Calculated properties

Q: What does mBJ give for LiN₃ (space group #166)?
A: The calculated VBM–CBM gap is 4.88 eV.

Q: What does DFT (LDA) give for Ge₂Si₂C (space group #160) (+1.2% (0001) biaxial strain)?
A: The volume is 16.5 Å³ per atom.

Q: What does DFT (PBEsol) give for wurtzite BeS (under 4.5 GPa)?
A: The lowest zone-center optical phonon frequency (negative if imaginary) is 153.4 cm^-1, the κl,avg (300 K) is 204.2 W/m·K, the lattice thermal conductivity perpendicular to the c axis at 300 K is 211.9 W/m·K, the lattice thermal conductivity κL along c at 300 K is 188.7 W/m·K and the isotropic average of the lattice thermal conductivity tensor at 300 K in the absence of isotopic disorder is 232.9 W/m·K.

Q: What does HSE06+D3 give for LuSbBr₆ (space group #5)?
A: The mass density is 4.539 g/cm³, the nearest-neighbor distance averaged over all atoms is 2.762 Å, the cell parameter a is 7.060 Å, the lattice constant b is 12.23 Å, the lattice parameter c is 6.971 Å and the conventional-cell β is 109.4 deg.

Task: estimate the hybrid DFT (HSE06) result for Ba₂MgTeO₆ (space group #225).
Answer: calculated VBM–CBM gap 4.07 eV

Q: What does vdW-DF-cx give for Au₂GeTe₃ (space group #36)?
A: The electronic density of states near the Fermi level (within about 0.4 eV) is 0.401 states/eV per atom.

Task: estimate the DFT (PBEsol) result for RbLiCdS2 (space group I-4m2).
Answer: second-order elastic constant C13 13.48 GPa, second-order elastic constant C33 43.12 GPa, second-order elastic constant C44 8.24 GPa, Poisson's ratio from the Hill-averaged bulk and shear moduli 0.276, isotropic aggregate VP 3.491 km/s and transverse acoustic velocity vT in polycrystalline form 1.941 km/s

Q: What does PET-OMat-S (machine-learned potential) give for Zr4Si2CN (space group P-3m1)?
A: The second-order elastic constant C44 is 96.29 GPa, the Poisson's ratio from the Hill-averaged bulk and shear moduli is 0.288, the isotropic aggregate VP is 6.502 km/s, the transverse acoustic velocity vT in polycrystalline form is 3.550 km/s and the Debye temperature from elastic constants is 468.3 K.

Task: estimate the DFT (LDA) result for Ga₄Al₂As₅Sb (space group #156) (remark: doubtful: it includes the strain energy of another functional's geometry).
Answer: ΔEf -0.28 eV atom⁻¹

Q: What does optPBE-vdW give for PtNO₂F₆ (space group #65) (under 1.5 GPa)?
A: The volume is 12.6 Å³ per atom.

Q: What does DFT (LDA) give for Ti₂RhPtGa₂ (space group #187)?
A: The ΔEf is -0.83 eV atom⁻¹.

Q: What does EV93 give for LiTaS₃ (space group #161) (remark: doubtful)?
A: The average ε∞ is 11.77 and the isotropically averaged refractive index n(λ → ∞) is 3.430.

Task: estimate the SevenNet-l3i5 (machine-learned potential) result for YTiZr (space group P3m1) (remark: without LO-TO splitting).
Answer: highest phonon wavenumber at q = 0 (without LO–TO splitting) 179 cm^-1

Task: estimate the DFT (r2SCAN) result for La₂NiP₂ (space group #139) (-1.5% (100) biaxial strain).
Answer: volume 24.3 Å³ per atom

Q: What does hybrid DFT (HSE06) give for Mg₂TaIn (space group #123)?
A: The bulk modulus B0 is 88 GPa.

Q: What does rev-vdW-DF2 give for Sn₂PtS₆ (space group #164) (at the lattice parameters of Sn₂PtSe₆) (remark: without LO-TO splitting)?
A: The highest phonon wavenumber at q = 0 (without LO–TO splitting) is 306 cm^-1.

Q: What does TASK give for HgZn₃SeTe₃ (space group #25) (+2.25% shear deformation between [100] and [010])?
A: The calculated Eg (direct) is 1.435 eV.

Q: What does DFT (r2SCAN) give for Ru3PtGeSi3 (space group P4mm)?
A: The cell parameter a is 2.996 Å, the lattice parameter c is 11.72 Å, the mass density is 10.34 g/cm³ and the nearest-neighbor distance averaged over all atoms is 2.543 Å.

Q: What does hybrid DFT (HSE06) give for HfPb₂GeO₈ (space group #44)?
A: The calculated VBM–CBM gap is 1.77 eV.

Q: What does PET-OMat-S (machine-learned potential) give for AlB₅Sb₅As (space group #6)?
A: The volume is 19.3 Å³ per atom.

Task: estimate the DFT (r2SCAN) result for ordered Mg₀.₆Zn₀.₂Cd₀.₂ (space group #44).
Answer: cell parameter a 4.613 Å, lattice constant b 7.948 Å, lattice parameter c 5.669 Å, mass density 4.006 g/cm³, nearest-neighbor distance averaged over all atoms 2.736 Å and minimum first-shell coordination distance d_min of Mg 2.704 Å

Task: estimate the hybrid DFT (HSE06) result for BiMoN₃ (space group #63) (-1% (001) biaxial strain).
Answer: largest Mo–ligand distance in the first coordination shell 1.939 Å and lattice strain perpendicular to the (001) planes 0.474 %

Q: What does SevenNet-l3i5 (machine-learned potential) give for ordered Mg₀.₂Cd₀.₈O (space group #87)?
A: The volume is 12.9 Å³ per atom.

Task: estimate the LDA (VWN) result for Ni₄AgIn (space group #65).
Answer: electronic density of states near the Fermi level (within about 0.2 eV) 1.233 states/eV per atom